Simulation summary

Formula, Symmetry, Case, Theory, Remark, Result
Ni5GeS2, I4/mmm, "sheet, 2 layers", r2SCAN, -, density of states within about 0.2 eV of the Fermi level 0.604 states/eV per atom
Ti3AgS6 (11-20) surface, R-3, 8.8 Å film, r2SCAN, -, density of states within about 0.2 eV of the Fermi level 0.399 states/eV per atom
Ca3Mg2Ag, P4/mmm, -, r2SCAN, -, density of states within about 0.2 eV of the Fermi level 0.758 states/eV per atom
HfCoSi3, Cmmm, -, HSE06, -, density of states within about 0.2 eV of the Fermi level 0.206 states/eV per atom
CuSn4, P4/nbm, "(101) surface, 4.3 Å film", N12, -, density of states within about 0.2 eV of the Fermi level 0.453 states/eV per atom
Sc3Zn4Al2 (001) surface, C2/m, 14.5 Å film, N12, -, density of states within about 0.2 eV of the Fermi level 0.626 states/eV per atom
CaSbF6 (10-10) surface, R-3, 8.7 Å film, LDA, "doubtful: the cells may differ in a second way, such as a distortion that only some of them made, so their differences needn't come from the stated change", density of states within about 0.2 eV of the Fermi level 0.138 states/eV per atom
YNbSi (100) surface, I4/mmm, 7.9 Å film, r2SCAN, -, density of states within about 0.2 eV of the Fermi level 1.123 states/eV per atom
marcasite-type NiSe2 (100) surface, Pnnm, 9.7 Å film, HSE06, -, density of states within about 0.2 eV of the Fermi level 0.495 states/eV per atom
Y3Au2Zn, -, "(110)-oriented film, about 13 Å thick", optPBE-vdW, -, density of states within about 0.2 eV of the Fermi level 0.783 states/eV per atom
ScZrPtPd, -, "(110)-oriented film, about 9 Å thick, with Ni for the outermost Pd", r2SCAN, -, density of states within about 0.2 eV of the Fermi level 0.791 states/eV per atom
TiTa (101) surface, P4/mmm, 10.3 Å film, PBEsol, -, density of states within about 0.2 eV of the Fermi level 1.568 states/eV per atom
Mn2Zr2CGe2 (100) surface, I4/mmm, 9.5 Å film, r2SCAN, -, density of states within about 0.2 eV of the Fermi level 0.504 states/eV per atom; spin polarisation near the Fermi level -14.08 %; largest spin moment on one atom 3.733 μB
Ti2Sn (10-10) surface, P63/mmc, 12.2 Å film, r2SCAN, doubtful, density of states within about 0.2 eV of the Fermi level 0.934 states/eV per atom
Sc3Cu, Immm, "(010) surface, 7.1 Å film", PBEsol, -, density of states within about 0.2 eV of the Fermi level 1.849 states/eV per atom
Sc3RuPt2, -, "(10-10)-oriented film, about 12 Å thick ({211} on the underlying cubic axes), with Pd for the outermost Pt", MS1, -, density of states within about 0.2 eV of the Fermi level 0.511 states/eV per atom
AgSn5, Cmmm, "(010) surface, 22.0 Å film", WC, doubtful, density of states within about 0.2 eV of the Fermi level 0.452 states/eV per atom
Ti6TaIn5 (010) surface, Cmmm, 13.1 Å film, OFR2, -, density of states within about 0.2 eV of the Fermi level 1.123 states/eV per atom
AuBi (10-10) surface, P63/mmc, 11.9 Å film, HSE06, -, density of states within about 0.2 eV of the Fermi level 0.329 states/eV per atom
Nb5CrMn4 (110) surface, P4/mmm, 8.6 Å film, HSEsol, -, density of states within about 0.2 eV of the Fermi level 0.589 states/eV per atom; spin polarisation near the Fermi level -23.46 %; largest spin moment on one atom 3.620 μB
ZrFeSb (11-20) surface, P63mc, 10.8 Å film, LDA, -, density of states within about 0.2 eV of the Fermi level 1.051 states/eV per atom; spin polarisation near the Fermi level -40.62 %; largest spin moment on one atom 2.233 μB
La4YSn3 (101) surface, I4/mcm, 11.1 Å film, r2SCAN+SOC, -, density of states within about 0.2 eV of the Fermi level 1.005 states/eV per atom
MgAu2Sn, Fm-3m, "(110) surface, 4.8 Å film", MVS, -, density of states within about 0.2 eV of the Fermi level 0.422 states/eV per atom
MgIn8 (001) surface, I4/mmm, 9.8 Å film, HSE06, doubtful, density of states within about 0.2 eV of the Fermi level 0.335 states/eV per atom
La3GeS2 (001) surface, Immm, 12.5 Å film, r2SCAN, -, density of states within about 0.2 eV of the Fermi level 0.346 states/eV per atom
LaAgCu, -, "(110)-oriented film, about 8 Å thick (on the ordered crystal's own axes)", BEEF-vdW, -, density of states within about 0.2 eV of the Fermi level 0.833 states/eV per atom
Cu2Zn3, Fdd2, "(100) surface, 8.7 Å film", BEEF-vdW, -, density of states within about 0.2 eV of the Fermi level 0.312 states/eV per atom
Sr3PdSn3Bi2 (10-10) surface, P-62m, 14.1 Å film, r2SCAN+SOC, -, density of states within about 0.2 eV of the Fermi level 0.296 states/eV per atom
Hf2Co2In, -, "(100)-oriented film, about 7 Å thick (on the ordered crystal's own axes), with Mn for the outermost Co", PBEsol, -, density of states within about 0.2 eV of the Fermi level 0.866 states/eV per atom; spin polarisation near the Fermi level -17.89 %; largest spin moment on one atom 3.543 μB
TiTa4W5 (101) surface, P4/mmm, 9.4 Å film, r2SCAN, -, density of states within about 0.2 eV of the Fermi level 0.802 states/eV per atom
Mg2B (11-20) surface, P-3m1, 9.4 Å film, rVV10, -, density of states within about 0.2 eV of the Fermi level 0.422 states/eV per atom
Ba2Pt6AlP (11-20) surface, R-3m, 13.1 Å film, HSE06, -, density of states within about 0.2 eV of the Fermi level 0.304 states/eV per atom